{"formula": "bare copper(111)", "case": "reaction [CH3O3S]* + Ru(tmm)(CO)3 → [CH3O3S]Ru(tmm)(CO)2* + CO (Ru(tmm)(CO)3 = tricarbonyl(trimethylenemethane)ruthenium) at a full inhibitor layer of methanesulfonic acid (bound by MeSO3H → CH3SO3* + ½ H2; 5.4 per nm²), less one molecule per cell,, 1.48 nm² cell, gas at 10 Pa", "xc": "transition-state theory on r2SCAN+rVV10", "remark": "not checked against measurements; the reference layer relaxed to a lower form; with estimated vibrations", "Ea(from adsorbed state, 250 °C) in the Arrhenius rate law [eV]": 1.74, "log10 A (s⁻¹), reaction from the adsorbed state, 250 °C": 13.0, "log10 of the rate constant from the adsorbed state in s⁻¹ at 250 °C": -3.7, "log10(k_rev/s⁻¹) at 250 °C": 7.8, "activation energy from the local Arrhenius slope for gaseous product desorption at 250 °C [eV]": 0.31, "log10 of the pre-exponential of the product desorption step in s⁻¹ at 250 °C": 14.0}
{"formula": "methyl-functionalized amorphous SiO₂ (model of SiOCH) with 2.8 Si-CH₃/nm² and 1.4 OH/nm²", "case": "reaction O-H* + SiH3(nBu) → O-SiH2(nBu)* + H2 (SiH3(nBu) = butylsilane), 1.45 nm² cell, gas at 10 Pa", "xc": "transition-state theory on optB88-vdW//r2SCAN+rVV10", "remark": "r2SCAN+rVV10 missed its lab check on sticking probabilities; one patch of a glass that a learned potential made; the slab may have a lower form", "Ea(from adsorbed state, 250 °C) in the Arrhenius rate law [eV]": 1.53, "log10 of the rate constant from the adsorbed state in s⁻¹ at 250 °C": -3.0, "log10(k_rev/s⁻¹) at 250 °C": -12.6, "log10 of the reaction probability at 250 °C": -13.5}
{"formula": "amorphous HfO₂ film surface with an areal OH density of 6.7/nm²", "case": "reaction O-H* + Ru(tmm)(CO)3 → O-Ru(CO)3(tmm·H)* (Ru(tmm)(CO)3 = tricarbonyl(trimethylenemethane)ruthenium) at a full inhibitor layer of bis(dimethylamino)dimethylsilane (bound by SiMe2(NMe2)2 + H* → SiC4H12N* + C2H7N; 1.7 per nm²), less one molecule per cell,, 1.19 nm² cell, gas at 10 Pa", "xc": "transition-state theory on rev-vdW-DF2//r2SCAN+rVV10", "remark": "not checked against measurements; one patch of a glass that a learned potential made; with estimated vibrations", "Ea(from adsorbed state, 250 °C) in the Arrhenius rate law [eV]": 1.59, "log10 of the rate constant from the adsorbed state in s⁻¹ at 250 °C": -3.7, "log10(k_rev/s⁻¹) at 250 °C": 3.6, "log10 of the one-way (forward) rate per site in s⁻¹ at 250 °C, with no reverse reaction": -9.6}
{"formula": "TiN(100) (clean surface)", "case": "reaction MoO2Cl2 → MoO2Cl2* (between the inhibitors) at a full inhibitor layer of aniline (bound by aniline → C6H6N* + ½ H2; 4.5 per nm²), 1.78 nm² cell, gas at 10 Pa", "xc": "transition-state theory on optB88-vdW//r2SCAN+rVV10", "remark": "not checked against measurements; from a constrained structure, not a true saddle; its electronic state is in doubt; the top may be a constrained point on the way into the layer; with estimated vibrations", "Ea(from adsorbed state, 400 °C) in the Arrhenius rate law [eV]": 1.21, "log10 of the rate constant from the adsorbed state in s⁻¹ at 400 °C": 3.1}
{"formula": "bare ruthenium(0001)", "case": "reaction Hf(NMe2)4 → C8H23HfN4* + H* (by C-H scission; Hf(NMe2)4 = tetrakis(dimethylamido)hafnium) at a full inhibitor layer of ethanol (bound by EtOH → C2H5O* + ½ H2; 5.7 per nm²), 1.57 nm² cell, gas at 10 Pa", "xc": "transition-state theory on rev-vdW-DF2//r2SCAN+rVV10", "remark": "not checked against measurements; the inhibitors move aside, over an unknown barrier; with estimated vibrations", "Ea(from adsorbed state, 250 °C) in the Arrhenius rate law [eV]": 1.58, "log10 of the rate constant from the adsorbed state in s⁻¹ at 250 °C": -6.6, "log10(k_rev/s⁻¹) at 250 °C": 8.3, "log10 of the reaction probability at 250 °C": -21.6}
{"formula": "native oxide of Co metal (wurtzite CoO(0001) model, 5.7 bridging OH groups per nm²)", "case": "reaction Ru(EtCp)2 → C14H17Ru* + H* (by C-H scission; Ru(EtCp)2 = bis(ethylcyclopentadienyl)ruthenium) at a full inhibitor layer of aniline (bound by aniline + OH* → C6H6N* + H2O; 3.6 per nm²), 1.40 nm² cell, gas at 10 Pa", "xc": "transition-state theory on r2SCAN+rVV10", "remark": "not checked against measurements; an unconfirmed saddle; with estimated vibrations", "Ea(from adsorbed state, 250 °C) in the Arrhenius rate law [eV]": 1.55, "log10 A (s⁻¹), reaction from the adsorbed state, 250 °C": 13.2, "log10 of the rate constant from the adsorbed state in s⁻¹ at 250 °C": -1.8, "log10 of the one-way (forward) rate per site in s⁻¹ at 250 °C, with no reverse reaction": -9.7}
{"formula": "bare tungsten(110)", "case": "reaction Mo(NMe2)4 → Mo(NMe2)3* + NMe2* (Mo(NMe2)4 = tetrakis(dimethylamido)molybdenum) at a full inhibitor layer of bis(dimethylamino)dimethylsilane (bound by SiMe2(NMe2)2 → SiC4H12N* + C2H6N*; 1.3 per nm²), less one molecule per cell,, 1.48 nm² cell, gas at 10 Pa", "xc": "transition-state theory on optB88-vdW//r2SCAN+rVV10", "remark": "not checked against measurements; the inhibitors move aside, over an unknown barrier; with estimated vibrations", "Ea(from adsorbed state, 250 °C) in the Arrhenius rate law [eV]": 0.31, "log10 of the rate constant from the adsorbed state in s⁻¹ at 250 °C": 10.1, "log10(k_rev/s⁻¹) at 250 °C": 5.7, "log10 of the reaction probability at 250 °C": 0.0}
{"formula": "amorphous TiO₂ film surface with an areal OH density of 4.1/nm²", "case": "reaction O-H* + MoO2Cl2 → O-MoO2Cl* + HCl at a full inhibitor layer of (dimethylamino)trimethylsilane (bound by SiMe3(NMe2) + H* → SiC3H9* + C2H7N; 3.4 per nm²), less one molecule per cell,, 1.46 nm² cell, gas at 10 Pa", "xc": "transition-state theory on optB88-vdW//r2SCAN+rVV10", "remark": "not checked against measurements; one patch of a glass that a learned potential made; with estimated vibrations", "Ea(from adsorbed state, 400 °C) in the Arrhenius rate law [eV]": 0.67, "log10 of the rate constant from the adsorbed state in s⁻¹ at 400 °C": 8.2, "log10(k_rev/s⁻¹) at 400 °C": 8.9, "log10 of the reaction probability at 400 °C": -4.2}
{"formula": "amorphous Al₂O₃ film surface with an areal OH density of 7.2/nm²", "case": "reaction O-H* + MoO2Cl2 → O-MoO2Cl* + HCl at a full inhibitor layer of butyl(dimethylamino)dimethylsilane (bound by SiMe2(nBu)(NMe2) + H* → SiC6H15* + C2H7N; 2.7 per nm²), less one molecule per cell,, 1.11 nm² cell, gas at 10 Pa", "xc": "transition-state theory on HSE06-D3(BJ)//r2SCAN+rVV10", "remark": "not checked against measurements; one patch of a glass that a learned potential made; the reference layer relaxed to a lower form; the slab has a lower form; with estimated vibrations", "Ea(from adsorbed state, 400 °C) in the Arrhenius rate law [eV]": 0.88, "log10 of the rate constant from the adsorbed state in s⁻¹ at 400 °C": 6.7, "log10(k_rev/s⁻¹) at 400 °C": 8.8, "log10 of the reaction probability at 400 °C": -3.1}
{"formula": "a-Si₃N₄ with 4.3 NH₂/nm² and 4.3 NH/nm²", "case": "reaction [C5H7O2]* + RuO4 → [C5H7O2]O2RuO2* at a full inhibitor layer of acetylacetone (enol) (bound by Hacac + NH2* → C5H7O2* + NH3; 3.4 per nm²), 1.16 nm² cell, gas at 10 Pa", "xc": "transition-state theory on rev-vdW-DF2//r2SCAN+rVV10", "remark": "not checked against measurements; its edge-sharing tetrahedra may be unusually reactive; one patch of a glass that a learned potential made; the slab has a lower form; with estimated vibrations", "Ea(from adsorbed state, 250 °C) in the Arrhenius rate law [eV]": 0.18, "log10 of the rate constant from the adsorbed state in s⁻¹ at 250 °C": 10.1, "log10(k_rev/s⁻¹) at 250 °C": 0.3, "log10 of the one-way (forward) rate per site in s⁻¹ at 250 °C, with no reverse reaction": 1.7}
{"formula": "amorphous Ta2O5 with 4.7 OH per nm²", "case": "reaction O-H* + MoO2Cl2 → O-MoO2Cl* + HCl at a full inhibitor layer of (dimethylamino)trimethylsilane (bound by SiMe3(NMe2) + H* → SiC3H9* + C2H7N; 3.9 per nm²), less one molecule per cell,, 1.27 nm² cell, gas at 10 Pa", "xc": "transition-state theory on optB88-vdW//r2SCAN+rVV10", "remark": "not checked against measurements; one patch of a glass that a learned potential made; the slab has a lower form; with estimated vibrations", "Ea(from adsorbed state, 400 °C) in the Arrhenius rate law [eV]": 0.86, "log10 of the rate constant from the adsorbed state in s⁻¹ at 400 °C": 6.8, "log10(k_rev/s⁻¹) at 400 °C": 8.9, "log10 of the reaction probability at 400 °C": -4.7}
{"formula": "TiC(100) (clean surface)", "case": "reaction HfCl4 → HfCl3* + Cl* at a full inhibitor layer of butanethiol (bound by BuSH → C4H9S* + H*; 2.5 per nm²), less one molecule per cell,, 1.21 nm² cell, gas at 10 Pa", "xc": "transition-state theory on r2SCAN+rVV10", "remark": "not checked against measurements; with estimated vibrations", "Ea(from adsorbed state, 250 °C) in the Arrhenius rate law [eV]": 1.30, "log10 A (s⁻¹), reaction from the adsorbed state, 250 °C": 13.1, "log10 of the rate constant from the adsorbed state in s⁻¹ at 250 °C": 0.6, "log10(k_rev/s⁻¹) at 250 °C": 11.5, "log10 of the one-way (forward) rate per site in s⁻¹ at 250 °C, with no reverse reaction": 0.6}
{"formula": "hydroxylated monoclinic ZrO₂(1̄11) facet bearing 4.5 bridging OH groups per square nanometer", "case": "reaction [C4H9O]* + Ru(tmm)(CO)3 → [C4H9O]Ru(tmm)(CO)2* + CO (Ru(tmm)(CO)3 = tricarbonyl(trimethylenemethane)ruthenium) at a full inhibitor layer of butanal (bound by butanal + H* → C4H9O*; 3.0 per nm²), 1.33 nm² cell, gas at 10 Pa", "xc": "transition-state theory on optB88-vdW//r2SCAN+rVV10", "remark": "not checked against measurements; an unconfirmed saddle; with estimated vibrations", "Ea(from adsorbed state, 250 °C) in the Arrhenius rate law [eV]": 2.02, "log10 of the rate constant from the adsorbed state in s⁻¹ at 250 °C": -6.3, "log10(k_rev/s⁻¹) at 250 °C": 12.8, "log10 of the reaction probability at 250 °C": -17.6}
{"formula": "model native oxide of Cu: Cu₂O(100), bridging OH coverage 5.6 per nm²", "case": "reaction O-H* + Mo(NMe2)4 → O-Mo(NMe2)3* + HNMe2 (Mo(NMe2)4 = tetrakis(dimethylamido)molybdenum), 1.43 nm² cell, gas at 10 Pa", "xc": "transition-state theory on rev-vdW-DF2//r2SCAN+rVV10", "remark": "this method missed its lab check on sticking probabilities", "Ea(from adsorbed state, 250 °C) in the Arrhenius rate law [eV]": 0.38, "log10 of the rate constant from the adsorbed state in s⁻¹ at 250 °C": 7.0, "log10(k_rev/s⁻¹) at 250 °C": 4.7, "log10 of the reaction probability at 250 °C": -3.4}